| Crystal | Symmetry | Case | Theory | γ_surf [J m⁻²] |
|---|---|---|---|---|
| Cu1 Ni1 Si1 Sr1 | R3m | (11-20) face, 4.0 Å thick film | SevenNet-0 (machine-learned potential) | 0.96 |
| B3 C2 Gd2 | Cmmm | (010) face, 6.8 Å thick film | GGA-PBEsol | 3.51 |